Si(OEt)4 adsorbed on amorphous SiO2 with 4.1 OH per nm² (coverage 0.69 per nm², intact) was studied in rev-vdW-DF2//r2SCAN+rVV10 (remark: the same calculation in r2SCAN+rVV10 missed its lab check; one small patch, and a learned potential made the glass; the surface is metastable, as it has a lower form), where its E_slab+ads − E_slab − E_ads,free equals -1.45 eV.